DFT results

third transition state in the aqueous cleavage of the Si-C bond of SiF3-CH=CH2 (a cluster model of a low-k film, as made or after a plasma) by water, 3 further explicit waters, in pure water, associative path; at this point: Si-O forms, Si-C breaks and 2 H transfers by ωB97M-V/SMD//B3LYP-D4 => Wiberg bond order between the central Si and the leaving C 0.51, IAO charge on the central Si atom 1.97 e, IAO atomic charge on the departing C atom -0.65 e
a 4-atom Co cluster on hydroxylated monoclinic HfO2(-111), with 2.3 terminal OH and 2.3 bridging OH per nm², unreacted with the surface by HSE06+D3(BJ)//r2SCAN+rVV10 (remark: the same calculation in r2SCAN+rVV10 missed its lab check; the program warned about an electronic state) => E_upright/heaped − E_flat 0.75 eV
Ru(0001), with a quarter layer of O in hcp hollows (2×2), band of the rock of CH3 bonded to C (mixed with the C-C stretch of CH bonded to two C and Pt; the lower in wavenumber of 2 such; one mode per cell) at the reacting site after the step Pt(MeCp)Me3 → Pt(MeCp)Me2* + Me*, 1.0 nm² cell by r2SCAN+rVV10 (remark: not checked against measurements; the product may have lower forms) => IR band intensity per simulation cell (electric field along the surface normal) 0.1 km/mol
Ru₁ on 1.5% biaxially strained (tensile) monolayer WSe2 by DFT (PBEsol) (remark: the same calculation in r2SCAN+rVV10 missed its lab check on barriers) => minimum activation energy for surface diffusion by hopping 1.277 eV